Calculations on the splitting of adsorbed SiH$_4$ into adsorbed SiH$_3$ and one hydrogen adatom on Si-terminated NiSi$_2$(111) with silicon predeposited at an areal density of 15.6 atoms/nm² (surface cell area 1.15 nm²) with rev-vdW-DF2 yield a d(Si–H) at the transition state for the bond being cleaved of 1.77 Å, an imaginary frequency of the transition state (magnitude, rigid slab) of 547 cm-1, a total net Bader charge of the adsorbed species in the TS geometry of -0.24 e and a ZPVE correction to the forward barrier height of -0.09 eV. With RPBE-D3//r2SCAN+rVV10, we obtain for CHF$_3$ adsorbed on CH$_3$-terminated Si(111), with one CH$_3$ on each top Si atom (not dissociated, surface concentration 0.87E14 cm-2) (remark: not checked against measurements) an adsorption energy (negative if bound) of -0.12 eV. With r²SCAN, we obtain for interstitial In diffusion in HfN (Fm$\bar{3}$m) a Bader charge on In at the saddle point of 0.42 e, an In magnetic moment at the saddle point of 0 μ_B, a defect relaxation volume in the saddle-point configuration of 33.4 Å^3, a closest In-N contact in the saddle-point configuration of 2.10 Å and a closest In-Hf contact in the saddle-point configuration of 2.37 Å. Calculations on CH$_2$OH* on Mo(110) at an EtCp precoverage of 2.3 nm⁻² (surface cell area 1.75 nm²) with RPBE//rev-vdW-DF2 (remark: the same calculation in rev-vdW-DF2 missed its lab check on clean surfaces) yield a reaction energy to form it from the gases CH$_4$, H$_2$O and H$_2$ of 2.08 eV. Calculations on the reaction Zn* + SMe2(g) → Zn(SMe2)* at a top Zn atom (originally bonded to 4 Cl) on δ-ZnCl2(100) (1.82 nm² cell) with RPBE//r2SCAN+rVV10 (remark: not checked against measurements) yield a reaction energy of the ligand's uptake of 0.04 eV. Calculations on Zn migration by the vacancy mechanism in HfB2 (P6/mmm) (on Hf's site, paired with a vacancy of Hf) with PBEsol on r2SCAN geometries (remark: the same calculation in r2SCAN missed its lab check; may not be converged with the cell's size; an upper bound) yield an E$_a$ for diffusion at constant c$_v$ of 5.23 eV. With PBEsol on HSE06 geometries, we obtain for an In substitutional on Ga neighboring a Fe substitutional on Ga in β-Ga$_2$O$_3$ (C2/m) (charge 0, spin 5/2, on the Ga site with 6 O at a mean 2.00 Å and the Ga site with 6 O at a mean 2.00 Å, about C1 symmetry, nucleus: O with 2 Ga at 1.83 to 1.94 Å and 1 Fe at 1.95 Å, 1.95 Å from the atom with the most spin) a ¹⁷O A$_{iso}$ of -13.5 MHz, an anisotropic ¹⁷O hyperfine coupling constant b (A∥ = a + 2b) of -2.18 MHz, a ¹⁷O quadrupolar coupling constant C$_Q$ of 3.79 MHz and an atomic spin population (Voronoi partitioning) of 0.181 electrons. With r2SCAN+rVV10//rev-vdW-DF2, we obtain for CH$_2$CC* → CHCC* + H*, Al/Cu-terminated η2-CuAl(001), axes b < c < a (remark: the same calculation in rev-vdW-DF2 missed its lab check) an E$_a$ from the adsorbed reactant of 1.34 eV. With optB88-vdW//rev-vdW-DF2, we obtain for the reaction cyclo[CH(SiH)CHCHCHCH]* → cyclo[CH(Si)CHCHCHCH]* + H* on Mo/Si-terminated tetragonal MoSi2(110) (remark: the same calculation in rev-vdW-DF2 missed its lab check) an E$_a$ from the adsorbed reactant of 0.57 eV. With r2SCAN+rVV10//rev-vdW-DF2, we obtain for the reaction Ru(cymene)(chd)* → Ru(cyclo[CH2CHCHCHCHCH])(cymene)* + H* on Ru(0001) precovered with 5.0 O per nm² (1.59 nm² cell, chd: 1,3-cyclohexadiene, cymene: p-cymene) (remark: the same calculation in rev-vdW-DF2 missed its lab check on clean surfaces' barriers) an E$_a$ from the adsorbed reactant of 0.83 eV and a transition-state destabilization relative to the clean surface, both energies referenced to the gas (positive = less stable) of 0.46 eV. With ωB97M-V/SMD//B3LYP-D4 with no outer waters, we obtain for the aqueous conversion of [NbO(C3H2O4)(C3H3O4)(H2O)2] (distorted pentagonal bipyramidal, singlet, ligand bound by 4 carboxyl O, protonated at carboxyl O) to [NbO(C3H3O4)(C3H4O4)(OH)2] (octahedral, singlet, ligand bound by 3 carboxyl O, protonated at carboxyl O ×3) (balanced by liquid water; ligand, in any protonation state: malonate) (remark: not checked against measurements) a ΔG⦵ at 25 °C of 4.0 kJ/mol. With TASK, we obtain for carbon on the oxygen site with added fluorine near the interface of a-Al$_2$O$_3$ on a-InGaZnO$_4$ (6.3 Å deep in a-InGaZnO$_4$, measured from interface 2) (remark: one site in one model; includes a wider rearrangement of the stack; its depth differs with its charge; the same calculation in HSE06 missed its lab check) a +5/+3 CTL referenced to the VBM of amorphous InGaZnO$_4$ of 1.37 eV.